First-principles data

r2SCAN meta-GGA gives an O atom (bonded to 1 In and 3 Zn; 3.07 Å from the defect) at an O vacancy holding two H (charge +2; as one H on metal and a hydroxyl; the missing O was bonded to 2 In and 1 Ga; nearest metals Ga at 1.8 Å, In at 2.4 Å, Zn at 2.9 Å, In at 3.0 Å and In at 3.7 Å) in amorphous phase of InGaZnO4 (270 K/ps quench) (remark: such values missed their lab check; a learned potential made the glass) a quadrupole coupling C_Q of ¹⁷O of 3.01 MHz and a field-gradient asymmetry η of 0.48.